Calculated properties

Calculations on Y4Mg3In (R-3m) with DFT-r2SCAN (remark: metallic, and in good metals electrons carry most of the heat) yield an electronic thermal conductivity κe at room temperature estimated using the Wiedemann-Franz law of 15 W m⁻¹ K⁻¹, a B/G ratio of 1.61, a longitudinal speed of sound of 4.66 km/s, a transverse acoustic velocity of 2.72 km/s, a vm of 3.01 km/s, a Debye temperature (ΘD) of 298 K and a glass limit of κ_lat of 0.62 W m⁻¹ K⁻¹.
Calculations on HoIr3B2 (P6/mmm) with DFT-r2SCAN (remark: metallic, and in good metals electrons carry most of the heat) yield an electronic thermal conductivity κe at room temperature estimated using the Wiedemann-Franz law of 14 W m⁻¹ K⁻¹, a B/G ratio of 1.97, a longitudinal speed of sound of 5.31 km/s, a transverse acoustic velocity of 2.92 km/s, a vm of 3.26 km/s, a Debye temperature (ΘD) of 409 K and a glass limit of κ_lat of 1.1 W m⁻¹ K⁻¹.
With DFT-r2SCAN, we obtain for Al4Zn3Sr (P4/mmm, No. 123) (remark: metallic, and in good metals electrons carry most of the heat) an electronic thermal conductivity κe at room temperature estimated using the Wiedemann-Franz law of 73 W m⁻¹ K⁻¹, a B/G ratio of 1.48, a longitudinal speed of sound of 5.50 km/s, a transverse acoustic velocity of 3.28 km/s, a vm of 3.63 km/s, a Debye temperature (ΘD) of 403 K and a glass limit of κ_lat of 0.94 W m⁻¹ K⁻¹.
With DFT-r2SCAN, we obtain for Zn4CuPt (C2/m, No. 12) (remark: metallic, and in good metals electrons carry most of the heat) an electronic thermal conductivity κe at room temperature estimated using the Wiedemann-Franz law of 79 W m⁻¹ K⁻¹, a B/G ratio of 3.50, a longitudinal speed of sound of 4.24 km/s, a transverse acoustic velocity of 1.93 km/s, a vm of 2.18 km/s, a Debye temperature (ΘD) of 272 K and a glass limit of κ_lat of 0.79 W m⁻¹ K⁻¹.
With DFT-r2SCAN, we obtain for IrCoYSi2 (I-4m2, No. 119) (remark: metallic, and in good metals electrons carry most of the heat) an electronic thermal conductivity κe at room temperature estimated using the Wiedemann-Franz law of 49 W m⁻¹ K⁻¹, a B/G ratio of 1.58, a longitudinal speed of sound of 6.09 km/s, a transverse acoustic velocity of 3.57 km/s, a vm of 3.96 km/s, a Debye temperature (ΘD) of 473 K and a glass limit of κ_lat of 1.2 W m⁻¹ K⁻¹.
Calculations on Ag2PdMg4 (R-3m, No. 166) with DFT-r2SCAN (remark: metallic, and in good metals electrons carry most of the heat) yield an electronic thermal conductivity κe at room temperature estimated using the Wiedemann-Franz law of 99 W m⁻¹ K⁻¹, a B/G ratio of 2.26, a longitudinal speed of sound of 4.41 km/s, a transverse acoustic velocity of 2.33 km/s, a vm of 2.60 km/s, a Debye temperature (ΘD) of 290 K and a glass limit of κ_lat of 0.71 W m⁻¹ K⁻¹.
With DFT-r2SCAN, we obtain for ZnTi6As2 (P-62m, No. 189) (remark: metallic, and in good metals electrons carry most of the heat) an electronic thermal conductivity κe at room temperature estimated using the Wiedemann-Franz law of 12 W m⁻¹ K⁻¹, a B/G ratio of 1.78, a longitudinal speed of sound of 6.50 km/s, a transverse acoustic velocity of 3.68 km/s, a vm of 4.09 km/s, a Debye temperature (ΘD) of 483 K and a glass limit of κ_lat of 1.2 W m⁻¹ K⁻¹.
Calculations on AlHf4C3 (P63/mmc, No. 194) with DFT-r2SCAN (remark: metallic, and in good metals electrons carry most of the heat) yield an electronic thermal conductivity κe at room temperature estimated using the Wiedemann-Franz law of 37 W m⁻¹ K⁻¹, a B/G ratio of 1.24, a longitudinal speed of sound of 5.77 km/s, a transverse acoustic velocity of 3.60 km/s, a vm of 3.97 km/s, a Debye temperature (ΘD) of 483 K and a glass limit of κ_lat of 1.2 W m⁻¹ K⁻¹.
With DFT-r2SCAN, we obtain for InCoSb (F-43m, No. 216) (remark: metallic, and in good metals electrons carry most of the heat) an electronic thermal conductivity κe at room temperature estimated using the Wiedemann-Franz law of 38 W m⁻¹ K⁻¹, a B/G ratio of 1.84, a longitudinal speed of sound of 3.93 km/s, a transverse acoustic velocity of 2.21 km/s, a vm of 2.46 km/s, a Debye temperature (ΘD) of 272 K and a glass limit of κ_lat of 0.64 W m⁻¹ K⁻¹.
With DFT-r2SCAN, we obtain for Sc2P (P4/nmm, No. 129) (remark: metallic, and in good metals electrons carry most of the heat) an electronic thermal conductivity κe at room temperature estimated using the Wiedemann-Franz law of 17 W m⁻¹ K⁻¹, a B/G ratio of 1.41, a longitudinal speed of sound of 7.26 km/s, a transverse acoustic velocity of 4.39 km/s, a vm of 4.85 km/s, a Debye temperature (ΘD) of 545 K and a glass limit of κ_lat of 1.3 W m⁻¹ K⁻¹.
With DFT-r2SCAN, we obtain for InWTi2 (P4/mmm, No. 123) (remark: metallic, and in good metals electrons carry most of the heat) an electronic thermal conductivity κe at room temperature estimated using the Wiedemann-Franz law of 22 W m⁻¹ K⁻¹, a B/G ratio of 2.05, a longitudinal speed of sound of 5.05 km/s, a transverse acoustic velocity of 2.75 km/s, a vm of 3.07 km/s, a Debye temperature (ΘD) of 352 K and a glass limit of κ_lat of 0.87 W m⁻¹ K⁻¹.
Calculations on Ti5B6 (Cmmm, No. 65) with DFT-r2SCAN (remark: metallic, and in good metals electrons carry most of the heat) yield an electronic thermal conductivity κe at room temperature estimated using the Wiedemann-Franz law of 43 W m⁻¹ K⁻¹, a B/G ratio of 1.04, a longitudinal speed of sound of 10.6 km/s, a transverse acoustic velocity of 6.89 km/s, a vm of 7.56 km/s, a Debye temperature (ΘD) of 1044 K and a glass limit of κ_lat of 2.9 W m⁻¹ K⁻¹.
With DFT-r2SCAN, we obtain for HfMoN (P4/nmm) (remark: metallic, and in good metals electrons carry most of the heat) an electronic thermal conductivity κe at room temperature estimated using the Wiedemann-Franz law of 47 W m⁻¹ K⁻¹, a B/G ratio of 1.71, a longitudinal speed of sound of 6.27 km/s, a transverse acoustic velocity of 3.59 km/s, a vm of 3.99 km/s, a Debye temperature (ΘD) of 504 K and a glass limit of κ_lat of 1.3 W m⁻¹ K⁻¹.
With DFT-r2SCAN, we obtain for Mo5V3 (P4/mmm, No. 123) (remark: metallic, and in good metals electrons carry most of the heat) an electronic thermal conductivity κe at room temperature estimated using the Wiedemann-Franz law of 130 W m⁻¹ K⁻¹, a B/G ratio of 2.69, a longitudinal speed of sound of 6.42 km/s, a transverse acoustic velocity of 3.20 km/s, a vm of 3.59 km/s, a Debye temperature (ΘD) of 437 K and a glass limit of κ_lat of 1.2 W m⁻¹ K⁻¹.
Calculations on Hf2IrAl3 (R-3m) with DFT-r2SCAN (remark: metallic, and in good metals electrons carry most of the heat) yield an electronic thermal conductivity κe at room temperature estimated using the Wiedemann-Franz law of 30 W m⁻¹ K⁻¹, a B/G ratio of 1.54, a longitudinal speed of sound of 5.40 km/s, a transverse acoustic velocity of 3.19 km/s, a vm of 3.53 km/s, a Debye temperature (ΘD) of 412 K and a glass limit of κ_lat of 1.0 W m⁻¹ K⁻¹.
Calculations on Al4Ru5Ti (P4/mmm, No. 123) with DFT-r2SCAN (remark: metallic, and in good metals electrons carry most of the heat) yield an electronic thermal conductivity κe at room temperature estimated using the Wiedemann-Franz law of 59 W m⁻¹ K⁻¹, a B/G ratio of 1.98, a longitudinal speed of sound of 6.78 km/s, a transverse acoustic velocity of 3.73 km/s, a vm of 4.15 km/s, a Debye temperature (ΘD) of 519 K and a glass limit of κ_lat of 1.4 W m⁻¹ K⁻¹.
With DFT-r2SCAN, we obtain for Hf4CN3 (Pm-3m) (remark: metallic, and in good metals electrons carry most of the heat) an electronic thermal conductivity κe at room temperature estimated using the Wiedemann-Franz law of 50 W m⁻¹ K⁻¹, a B/G ratio of 1.47, a longitudinal speed of sound of 6.23 km/s, a transverse acoustic velocity of 3.73 km/s, a vm of 4.12 km/s, a Debye temperature (ΘD) of 539 K and a glass limit of κ_lat of 1.5 W m⁻¹ K⁻¹.
Calculations on Ti2ZnN (R-3m) with DFT-r2SCAN (remark: metallic, and in good metals electrons carry most of the heat) yield an electronic thermal conductivity κe at room temperature estimated using the Wiedemann-Franz law of 22 W m⁻¹ K⁻¹, a B/G ratio of 1.70, a longitudinal speed of sound of 6.92 km/s, a transverse acoustic velocity of 3.97 km/s, a vm of 4.41 km/s, a Debye temperature (ΘD) of 559 K and a glass limit of κ_lat of 1.5 W m⁻¹ K⁻¹.
Calculations on MgY2Ge2 (P4/mbm, No. 127) with DFT-r2SCAN (remark: metallic, and in good metals electrons carry most of the heat) yield an electronic thermal conductivity κe at room temperature estimated using the Wiedemann-Franz law of 22 W m⁻¹ K⁻¹, a B/G ratio of 1.27, a longitudinal speed of sound of 5.56 km/s, a transverse acoustic velocity of 3.45 km/s, a vm of 3.80 km/s, a Debye temperature (ΘD) of 402 K and a glass limit of κ_lat of 0.87 W m⁻¹ K⁻¹.
With DFT-r2SCAN, we obtain for TaNiB (Cmcm) (remark: metallic, and in good metals electrons carry most of the heat) an electronic thermal conductivity κe at room temperature estimated using the Wiedemann-Franz law of 36 W m⁻¹ K⁻¹, a B/G ratio of 1.66, a longitudinal speed of sound of 6.25 km/s, a transverse acoustic velocity of 3.61 km/s, a vm of 4.01 km/s, a Debye temperature (ΘD) of 537 K and a glass limit of κ_lat of 1.5 W m⁻¹ K⁻¹.
With DFT-r2SCAN, we obtain for Zn4AgMg (F-43m, No. 216) (remark: metallic, and in good metals electrons carry most of the heat) an electronic thermal conductivity κe at room temperature estimated using the Wiedemann-Franz law of 66 W m⁻¹ K⁻¹, a B/G ratio of 1.93, a longitudinal speed of sound of 4.59 km/s, a transverse acoustic velocity of 2.54 km/s, a vm of 2.83 km/s, a Debye temperature (ΘD) of 339 K and a glass limit of κ_lat of 0.87 W m⁻¹ K⁻¹.
Calculations on Au2RhSc (I4/mmm, No. 139) with DFT-r2SCAN (remark: metallic, and in good metals electrons carry most of the heat) yield an electronic thermal conductivity κe at room temperature estimated using the Wiedemann-Franz law of 46 W m⁻¹ K⁻¹, a B/G ratio of 2.50, a longitudinal speed of sound of 4.31 km/s, a transverse acoustic velocity of 2.20 km/s, a vm of 2.47 km/s, a Debye temperature (ΘD) of 288 K and a glass limit of κ_lat of 0.74 W m⁻¹ K⁻¹.
With DFT-r2SCAN, we obtain for SnSr (Cmcm, No. 63) (remark: metallic, and in good metals electrons carry most of the heat) an electronic thermal conductivity κe at room temperature estimated using the Wiedemann-Franz law of 16 W m⁻¹ K⁻¹, a B/G ratio of 1.54, a longitudinal speed of sound of 3.70 km/s, a transverse acoustic velocity of 2.19 km/s, a vm of 2.42 km/s, a Debye temperature (ΘD) of 221 K and a glass limit of κ_lat of 0.42 W m⁻¹ K⁻¹.
With DFT-r2SCAN, we obtain for ZrZn2Ga (P4/mmm) (remark: metallic, and in good metals electrons carry most of the heat) an electronic thermal conductivity κe at room temperature estimated using the Wiedemann-Franz law of 57 W m⁻¹ K⁻¹, a B/G ratio of 1.49, a longitudinal speed of sound of 5.36 km/s, a transverse acoustic velocity of 3.19 km/s, a vm of 3.53 km/s, a Debye temperature (ΘD) of 414 K and a glass limit of κ_lat of 1.0 W m⁻¹ K⁻¹.
With DFT-r2SCAN, we obtain for Hf2C (R-3m, No. 166) (remark: metallic, and in good metals electrons carry most of the heat) an electronic thermal conductivity κe at room temperature estimated using the Wiedemann-Franz law of 20 W m⁻¹ K⁻¹, a B/G ratio of 2.49, a longitudinal speed of sound of 4.16 km/s, a transverse acoustic velocity of 2.13 km/s, a vm of 2.38 km/s, a Debye temperature (ΘD) of 280 K and a glass limit of κ_lat of 0.73 W m⁻¹ K⁻¹.
Calculations on Ir2Ru (P-3m1, No. 164) with DFT-r2SCAN (remark: metallic, and in good metals electrons carry most of the heat) yield an electronic thermal conductivity κe at room temperature estimated using the Wiedemann-Franz law of 100 W m⁻¹ K⁻¹, a B/G ratio of 1.51, a longitudinal speed of sound of 5.98 km/s, a transverse acoustic velocity of 3.55 km/s, a vm of 3.93 km/s, a Debye temperature (ΘD) of 486 K and a glass limit of κ_lat of 1.3 W m⁻¹ K⁻¹.
With DFT-r2SCAN, we obtain for PdNi8 (I4/mmm, No. 139) (remark: metallic, and in good metals electrons carry most of the heat) an electronic thermal conductivity at room temperature from the Wiedemann–Franz law (PBEsol) of 350 W m⁻¹ K⁻¹, a B/G ratio of 2.18, a longitudinal speed of sound of 5.99 km/s, a transverse acoustic velocity of 3.20 km/s, a vm of 3.57 km/s, a Debye temperature (ΘD) of 477 K and a glass limit of κ_lat of 1.4 W m⁻¹ K⁻¹.
Calculations on Ga2Rh3Ba (P6/mmm, No. 191) with DFT-r2SCAN (remark: metallic, and in good metals electrons carry most of the heat) yield an electronic thermal conductivity κe at room temperature estimated using the Wiedemann-Franz law of 57 W m⁻¹ K⁻¹, a B/G ratio of 2.05, a longitudinal speed of sound of 4.85 km/s, a transverse acoustic velocity of 2.64 km/s, a vm of 2.94 km/s, a Debye temperature (ΘD) of 332 K and a glass limit of κ_lat of 0.81 W m⁻¹ K⁻¹.
Calculations on SnMoNb2 (P42/mmc, No. 131) with DFT-r2SCAN (remark: metallic, and in good metals electrons carry most of the heat) yield an electronic thermal conductivity κe at room temperature estimated using the Wiedemann-Franz law of 7.1 W m⁻¹ K⁻¹, a B/G ratio of 2.25, a longitudinal speed of sound of 5.72 km/s, a transverse acoustic velocity of 3.02 km/s, a vm of 3.38 km/s, a Debye temperature (ΘD) of 385 K and a glass limit of κ_lat of 0.96 W m⁻¹ K⁻¹.
Calculations on Al4Zn (R-3m, No. 166) with DFT-r2SCAN (remark: metallic, and in good metals electrons carry most of the heat) yield an electronic thermal conductivity κe at room temperature estimated using the Wiedemann-Franz law of 220 W m⁻¹ K⁻¹, a B/G ratio of 2.50, a longitudinal speed of sound of 6.20 km/s, a transverse acoustic velocity of 3.17 km/s, a vm of 3.55 km/s, a Debye temperature (ΘD) of 422 K and a glass limit of κ_lat of 1.1 W m⁻¹ K⁻¹.
Calculations on eta carbide (Fe2C) with DFT-r2SCAN (remark: metallic, and in good metals electrons carry most of the heat) yield an electronic thermal conductivity at room temperature from the Wiedemann–Franz law (PBEsol) of 33 W m⁻¹ K⁻¹, a B/G ratio of 2.22, a longitudinal speed of sound of 7.25 km/s, a transverse acoustic velocity of 3.84 km/s, a vm of 4.30 km/s, a Debye temperature (ΘD) of 605 K and a glass limit of κ_lat of 1.9 W m⁻¹ K⁻¹.
With DFT-r2SCAN, we obtain for CrTa2B2 (P4/mbm, No. 127) (remark: metallic, and in good metals electrons carry most of the heat) an electronic thermal conductivity κe at room temperature estimated using the Wiedemann-Franz law of 21 W m⁻¹ K⁻¹, a B/G ratio of 1.32, a longitudinal speed of sound of 6.80 km/s, a transverse acoustic velocity of 4.17 km/s, a vm of 4.61 km/s, a Debye temperature (ΘD) of 611 K and a glass limit of κ_lat of 1.7 W m⁻¹ K⁻¹.